DFT results

Rb2KCaF5 (space group P4/mmm) was studied in r2SCAN shifted to the HSE06 gap, where its energy at which direct absorption first reaches 1 per micrometre equals 7.46 eV, its calculated blueshift of the absorption onset from the bandgap equals 0.06 eV, its energy at which direct absorption first reaches 10 per micrometre equals 9.34 eV, its α_direct at λ = 589 nm equals 0.00 per μm and its η_max of an ideal 0.5 μm thick solar cell (direct transitions only) equals 0.0 %.
Within r2SCAN+rVV10 shifted to the HSE06 gap, MgIn2SnBr6 (space group R3) is found to have an energy at which direct absorption first reaches 1 per micrometre of 3.44 eV, a calculated blueshift of the absorption onset from the bandgap of 0.09 eV, an energy at which direct absorption first reaches 10 per micrometre of 3.66 eV, an α_direct at λ = 589 nm of 0.00 per μm and a η_max of an ideal 0.5 μm thick solar cell (direct transitions only) of 1.5 %.
C28H30N4NiO8 (space group P-1) was studied in r2SCAN+rVV10 shifted to the HSE06 gap, where its energy at which direct absorption first reaches 1 per micrometre equals 4.16 eV, its calculated blueshift of the absorption onset from the bandgap equals 0.56 eV, its energy at which direct absorption first reaches 10 per micrometre equals 5.30 eV, its α_direct at λ = 589 nm equals 0.00 per μm and its η_max of an ideal 0.5 μm thick solar cell (direct transitions only) equals 0.1 %.
BaBiZnF7 (space group P21/c) was studied in r2SCAN shifted to the HSE06 gap + SOC, where its energy at which direct absorption first reaches 1 per micrometre equals 5.87 eV, its calculated blueshift of the absorption onset from the bandgap equals 0.02 eV, its energy at which direct absorption first reaches 10 per micrometre equals 5.88 eV, its α_direct at λ = 589 nm equals 0.00 per μm and its η_max of an ideal 0.5 μm thick solar cell (direct transitions only) equals 0.0 %.
Within r2SCAN+rVV10 shifted to the HSE06 gap, C12H10O4 (space group P-1) is found to have an energy at which direct absorption first reaches 1 per micrometre of 3.20 eV, a calculated blueshift of the absorption onset from the bandgap of 0.14 eV, an energy at which direct absorption first reaches 10 per micrometre of 3.30 eV, an α_direct at λ = 589 nm of 0.00 per μm and a η_max of an ideal 0.5 μm thick solar cell (direct transitions only) of 2.7 %.
Within r2SCAN+rVV10 shifted to the HSE06 gap, C13H16I2N4O (space group P-1) is found to have an energy at which direct absorption first reaches 1 per micrometre of 2.80 eV, a calculated blueshift of the absorption onset from the bandgap of 0.05 eV, an energy at which direct absorption first reaches 10 per micrometre of 3.11 eV, an α_direct at λ = 589 nm of 0.00 per μm and a η_max of an ideal 0.5 μm thick solar cell (direct transitions only) of 6.9 %.
Within r2SCAN+rVV10 shifted to the HSE06 gap, CsPbAsBr6 (space group P312) is found to have an energy at which direct absorption first reaches 1 per micrometre of 3.72 eV, a calculated blueshift of the absorption onset from the bandgap of 0.12 eV, an energy at which direct absorption first reaches 10 per micrometre of 3.88 eV, an α_direct at λ = 589 nm of 0.00 per μm and a η_max of an ideal 0.5 μm thick solar cell (direct transitions only) of 0.5 %.
Within r2SCAN shifted to the HSE06 gap, Cm(IO3)3 (space group P21/c) is found to have an energy at which direct absorption first reaches 1 per micrometre of 4.95 eV, a calculated blueshift of the absorption onset from the bandgap of 0.11 eV, an energy at which direct absorption first reaches 10 per micrometre of 5.32 eV, an α_direct at λ = 589 nm of 0.00 per μm and a η_max of an ideal 0.5 μm thick solar cell (direct transitions only) of 0.0 %.
Na2Sr3PuO6 (space group C2/m) was studied in r2SCAN shifted to the HSE06 gap, where its energy at which direct absorption first reaches 1 per micrometre equals 3.52 eV, its calculated blueshift of the absorption onset from the bandgap equals 0.12 eV, its energy at which direct absorption first reaches 10 per micrometre equals 5.61 eV, its α_direct at λ = 589 nm equals 0.00 per μm and its η_max of an ideal 0.5 μm thick solar cell (direct transitions only) equals 0.6 %.
C14H18Br2N2Pd (space group P-1) was studied in r2SCAN+rVV10 shifted to the HSE06 gap, where its energy at which direct absorption first reaches 1 per micrometre equals 4.09 eV, its calculated blueshift of the absorption onset from the bandgap equals 0.40 eV, its energy at which direct absorption first reaches 10 per micrometre equals 4.73 eV, its α_direct at λ = 589 nm equals 0.00 per μm and its η_max of an ideal 0.5 μm thick solar cell (direct transitions only) equals 0.1 %.
Within r2SCAN+rVV10 shifted to the HSE06 gap, CdZrCl6 (space group P-31m) is found to have an energy at which direct absorption first reaches 1 per micrometre of 4.78 eV, a calculated blueshift of the absorption onset from the bandgap of 0.22 eV, an energy at which direct absorption first reaches 10 per micrometre of 4.87 eV, an α_direct at λ = 589 nm of 0.00 per μm and a η_max of an ideal 0.5 μm thick solar cell (direct transitions only) of 0.0 %.
Within r2SCAN+U shifted to the HSE06 gap, HfV2O6 (space group Cm) is found to have an energy at which direct absorption first reaches 1 per micrometre of 2.85 eV, a calculated blueshift of the absorption onset from the bandgap of 0.07 eV, an energy at which direct absorption first reaches 10 per micrometre of 4.85 eV, an α_direct at λ = 589 nm of 0.00 per μm and a η_max of an ideal 0.5 μm thick solar cell (direct transitions only) of 5.8 %.
Nd3GaO6 (space group Cmc21) was studied in r2SCAN shifted to the HSE06 gap (remark: 4f levels left out), where its energy at which direct absorption first reaches 1 per micrometre equals 5.53 eV, its calculated blueshift of the absorption onset from the bandgap equals 0.24 eV, its energy at which direct absorption first reaches 10 per micrometre equals 6.02 eV, its α_direct at λ = 589 nm equals 0.00 per μm and its η_max of an ideal 0.5 μm thick solar cell (direct transitions only) equals 0.0 %.
Within r2SCAN shifted to the HSE06 gap, KLiO (space group Cmce) is found to have an energy at which direct absorption first reaches 1 per micrometre of 4.17 eV, a calculated blueshift of the absorption onset from the bandgap of 0.04 eV, an energy at which direct absorption first reaches 10 per micrometre of 5.35 eV, an α_direct at λ = 589 nm of 0.00 per μm and a η_max of an ideal 0.5 μm thick solar cell (direct transitions only) of 0.0 %.
CrW2TeO12 (space group P1) was studied in r2SCAN shifted to the HSE06 gap, where its energy at which direct absorption first reaches 1 per micrometre equals 3.29 eV, its calculated blueshift of the absorption onset from the bandgap equals 0.20 eV, its energy at which direct absorption first reaches 10 per micrometre equals 3.50 eV, its α_direct at λ = 589 nm equals 0.00 per μm and its η_max of an ideal 0.5 μm thick solar cell (direct transitions only) equals 2.2 %.
Within r2SCAN shifted to the HSE06 gap, SrAl2Ge2O8 (space group C2/c) is found to have an energy at which direct absorption first reaches 1 per micrometre of 6.30 eV, a calculated blueshift of the absorption onset from the bandgap of 0.53 eV, an energy at which direct absorption first reaches 10 per micrometre of 6.94 eV, an α_direct at λ = 589 nm of 0.00 per μm and a η_max of an ideal 0.5 μm thick solar cell (direct transitions only) of 0.0 %.